Calculated properties

At the DFT (r2SCAN) level, cubic LiRhO2 shows a Bader charge of O of -1.11 e.

According to DFT (r2SCAN), Li2MoO4 (space group I-4) has a Bader charge of O of -1.13 e.

At the DFT-PBEsol level, Li3VO4 (space group I-42m) shows a Bader charge of O of -1.20 e.

At the DFT (r2SCAN) level, NaLiTcO4 (space group Imma) shows a Bader charge of O of -1.05 e.

At the DFT (r2SCAN) level, Li8Tc6O25 (space group P1) shows a Bader charge of O of -0.92 e.

At the DFT (r2SCAN) level, monoclinic LiVO3 shows a Bader charge of O of -1.06 e.